Simulation summary

TASK run on AuSnSb2 (I-42d), (110) surface, 9.0 Å film finished: valence band maximum below the vacuum level = 4.46 eV
MACE-MPA-0 (machine-learned potential) run on HfN₈Zr₇ (P-6m2) finished: enthalpy of formation = -1.71 eV per atom
SG4 run on IRhSe (P2₁/m), freestanding sheet, 1 layer (remark: doubtful: it includes the strain energy of another functional's geometry) finished: enthalpy of formation = -0.43 eV per atom
DFT (PBEsol) run on AlMoTi₂ (P4/mmm), neutral vacancy on the molybdenum sublattice, 32-atom cell finished: density of electronic states g(E) within roughly 0.4 eV on either side of the Fermi level = 0.771 states/eV per atom
r2SCAN meta-GGA run on AgCl₃Mg (P-31m), (10-10) slab, 17.0 Å film finished: valence band maximum below the vacuum level = 7.51 eV
HSE06 hybrid DFT run on CsKO₂ (C2/c), barium incorporated on the potassium sublattice, 1 in 8 (remark: doubtful) finished: total spin moment per cell = 0.000 μ_B, largest local spin magnetic moment μ_spin = 0.000 μ_B
HSE06 hybrid DFT run on Ag₂Gd (I4/mmm) finished: density of electronic states g(E) within roughly 0.2 eV on either side of the Fermi level = 0.339 states/eV per atom, spin polarization P close to the Fermi level = 7.96 %, largest local spin magnetic moment μ_spin = 7.128 μ_B
LAK run on Mg₅PtRh₂ (Pbam), neutral vacancy on the magnesium sublattice (13-fold site), 32-atom cell finished: density of electronic states g(E) within roughly 0.4 eV on either side of the Fermi level = 0.336 states/eV per atom
DFT (PBEsol) run on PPtRu (F-43m) (remark: without LO-TO splitting) finished: highest phonon wavenumber at q = 0 (without LO–TO splitting) = 325 cm⁻¹
r2SCAN meta-GGA run on Ga₂Hf₅Sb (Fmmm), arsenic incorporated on the antimony sublattice, 1 in 4 finished: energy of substitution = -0.54 eV
HSEsol run on AlAs₂Ga₃P₂ (P-1) finished: calculated band gap = 1.03 eV
DFT (PBEsol) run on BiLiSn₃Te₅ (R3m), (11-20) slab, 8.8 Å film finished: surface energy = 0.33 J/m^2
r²SCAN+rVV10 run on Ge₄SSeSn₄Te₆ (Cm) finished: mean nearest-neighbour distance of S = 2.373 Å, mean nearest-neighbour distance of Se = 2.509 Å
HISS run on Mg₆O₈Ti (Fm-3m), sodium incorporated on the magnesium sublattice, 1 in 24 finished: calculated widest band gap in the vicinity of the Fermi level = 5.822 eV, calculated energy of the lowest unoccupied state relative to the highest occupied state = 0.216 eV, total spin moment per cell = 1 μ_B, largest local spin magnetic moment μ_spin = 0.144 μ_B
DFT-LDA run on Mo2SSe2Te, Sb substituting for Te in a sheet, 25% Sb (remark: doubtful: the moment doesn't fit the electron count, so bands are partly filled on this k-mesh) finished: total spin moment per cell = 0.573 μ_B, largest local spin magnetic moment μ_spin = 0.103 μ_B
DFT-LDA run on MgZnO2 (P4/nmm), (100) surface, 6.0 Å film finished: valence band maximum below the vacuum level = 5.14 eV
DFT-LDA run on GaMgSc (P-62m), (10-10) slab, 12.0 Å film (remark: doubtful: it includes the strain energy of another functional's geometry) finished: surface energy = 1.52 J/m^2
r2SCAN meta-GGA run on GaTi₂ (Cmcm), (001) slab, 6.8 Å film finished: calculated band gap = 0.00 eV
r²SCAN+D3(BJ) run on Al₄Ga₄N₇P (Cm), neutral vacancy on the nitrogen sublattice (site 7 of 7), 32-atom cell finished: total spin moment per cell = 0.997 μ_B, largest local spin magnetic moment μ_spin = 0.068 μ_B
r²SCAN+rVV10 run on C40 NbSi₂ (P6₂22), (0001) slab, 11.0 Å film finished: density of electronic states g(E) within roughly 0.2 eV on either side of the Fermi level = 0.712 states/eV per atom
r²SCAN+SOC run on Au₃InSb₂ (I4/mmm), (100) slab, 7.9 Å film finished: workfunction = 4.66 eV
HSE06 hybrid DFT run on CaPbS₄Sr₂ (P2/m), neutral calcium-on-strontium antisite (site 1 of 2), 32-atom cell finished: mean outward NN displacement Δr around the defect = -0.070 Å, maximum atomic displacement in the host lattice = 0.078 Å
TM run on AlCuFeTi (F-43m) finished: density of electronic states g(E) within roughly 0.2 eV on either side of the Fermi level = 0.777 states/eV per atom, avg. Fermi velocity v_F = 3.249 10⁵ m/s
r2SCAN meta-GGA run on AlCdInSe₄ (I-4), chlorine incorporated on the selenium sublattice, 1 in 20 (remark: doubtful: the moment doesn't fit the electron count, so bands are partly filled on this k-mesh) finished: total spin moment per cell = 0.750 μ_B, largest local spin magnetic moment μ_spin = 0.204 μ_B
r²SCAN+SOC run on Pd2Sn4Sb (R-3m), (10-11) surface, 7.7 Å film finished: density of electronic states g(E) within roughly 0.2 eV on either side of the Fermi level = 0.482 states/eV per atom
rev-vdW-DF2 run on Pt₈Sr₃Zn (Cm) finished: density of electronic states g(E) within roughly 0.4 eV on either side of the Fermi level = 0.487 states/eV per atom
HSE06 hybrid DFT run on BBa₂GePt₆ (R-3m), chlorine incorporated on the boron sublattice, 1 in 4 finished: density of electronic states g(E) within roughly 0.4 eV on either side of the Fermi level = 0.282 states/eV per atom
DFT-LDA run on GaAl2P2Sb (I-4m2), (100) surface, 8.0 Å film (remark: doubtful: it includes the strain energy of another functional's geometry) finished: surface energy = 0.83 J/m^2
r2SCAN meta-GGA run on Ni₂Rh₅ (I4/mmm), neutral vacancy on the rhodium sublattice (site 3 of 3), 35-atom cell, Ni-rich (remark: doubtful) finished: defect formation enthalpy ΔH_f = 1.72 eV
WC run on Fe2Al3 (I4/mmm) (remark: doubtful: it includes the strain energy of another functional's geometry) finished: enthalpy of formation = -0.32 eV per atom
DFT (PBEsol) run on Ni₂Se₃Sn (P-3m1), (0001) slab, 15.2 Å film finished: density of electronic states g(E) within roughly 0.2 eV on either side of the Fermi level = 0.590 states/eV per atom
BEEF-vdW run on Pb₅Se₄Te (I4/mmm) finished: calculated band gap = 0.40 eV